Calculations on monoclinic KMnSe2 (C2/c, No. 15) with DFT (PBEsol) yield a magnetic moment per atom of 0.00 μ_B/atom.
Calculations on tetragonal Cs3ZnBr5 (I4/mcm, No. 140) ((001) biaxial strain, ε = -4.5%) with DFT (PBEsol) yield a theoretical minimum direct energy gap of 3.728 eV.